Computed values

r²SCAN predicts that rubidium dihydrogen phosphite(100) surface [P21/c] (top layer H, then P, O, RbO and O, from the bulk band edges) has an electron affinity of -0.03 eV.

HSE gives a disordered solid solution of Y0.75Ca0.25TiO3 [Pnma] a calculated band gap of 1.43 eV.

r²SCAN gives MgZn2F6(100) surface [P42/mnm] (top layer 3 F, then MgZn2) a filled surface states above valence top of 0.29 eV and a tensile surface stress averaged over directions of 0.8 N/m.

r2SCAN+rVV10 gives SbAsO4 [P21/m] a calculated layer band gap of 4.40 eV, a calculated layer least direct gap of 4.42 eV and a calculated layer band gap with spin-orbit coupling of 4.34 eV.

r²SCAN predicts that the (110) surface of CaCu3Ti4O12 [Im-3] (ending in 2 O over O) has a mean surface energy of 1.25 J/m², a filled surface states above valence top of 0.29 eV, an empty surface states below conduction bottom of 0.30 eV and a mean tensile surface stress averaged over directions of 1.5 N/m.

r²SCAN gives a hafnium–oxygen divacancy (V(Hf)–V(O)) in polar orthorhombic hafnium(IV) oxide [Pca21] (remark: v_Hf–v_O(-4) may not be converged; v_Hf(-4) may not be converged; v_Hf can rearrange into a lower defect) a binding energy (positive if they attract) (v_Hf(-4) + v_O(0) → v_Hf–v_O(-4)) of 0.25 eV.

r²SCAN predicts that BaPt4Si4(100) surface [I4/m] (top layer half a layer of Ba, then 2 Si) has an outer atoms move out from slab middle (Ba) of -0.08 Å.

r2SCAN+rVV10 with HSE06 band edges gives substitutional F on the S site in Nb2S9 [P-1] (Wyckoff site 2i, x = 0.4, y = 0.09, z = 0.21) a transition level above valence band (+1/0) of 0.06 eV, a transition level below conduction band (+1/0) of 1.98 eV, a transition level above valence band (0/-1) of 0.70 eV and a transition level below conduction band (0/-1) of 1.34 eV.

r2SCAN+rVV10 with HSE06 band edges predicts that an interstitial H atom in MgBeSn2As4 [I-4] has a zero phonon line (electron capture at charge 0) of 0.66 eV, a relaxation energy (electron capture at charge 0) of 0.54 eV, a mean phonon energy (electron capture at charge 0) of 51 meV and a classical barrier to nonradiative capture (electron capture at charge 0) of 0.01 eV.

r²SCAN gives migration of the Co interstitial in titanium(IV) oxide [I41/amd] (anatase, +3 charge state, unpaired electrons: 2) a migration barrier (in all three dimensions) of 0.91 eV.

r2SCAN with HSE06 band edges gives substitutional Sr on the Ag site in K2Ag4S3 [C2/m] (Wyckoff site 4i, x = 0.48, y = 0, z = 0.87) a transition level above valence band (+1/0) of 0.86 eV and a transition level below conduction band (+1/0) of 0.02 eV.

HSE gives SrCuSeF(101) surface [P4/nmm] (top layer Sr, then CuF, from the bulk band edges) an electron affinity of 0.54 eV.

r2SCAN+rVV10 with HSE06 band edges predicts that Cd on Ho's site in CsHoCdTe3 [Cmcm] (remark: further charges may be stable; 4f levels left out) has a transition level above valence band (0/-1) of 0.42 eV and a transition level below conduction band (0/-1) of 1.77 eV.

r²SCAN predicts that a Be–Sc defect pair (Be(Si)–Sc(Si)) in 4H-carborundum (remark: Be_Si–Sc_Si can rearrange into a lower defect) has a transition level above valence band (0/-1) of 0.11 eV, a transition level above valence band (-1/-2) of 0.77 eV and a transition level above valence band (-2/-3) of 1.73 eV.

r2SCAN+rVV10 with HSE06 band edges gives substitutional P on the Se site in Si2Se [Cmcm] a transition level above valence band (0/-1) of 0.24 eV and a transition level below conduction band (0/-1) of 0.26 eV.

r2SCAN+rVV10 gives an isolated Si solute atom in romarchite (tin(II) oxide) (remark: it replaces Sn; with a chemical potential of 0.0 eV for the replaced atom) a heat of solution from its element of 0.34 eV.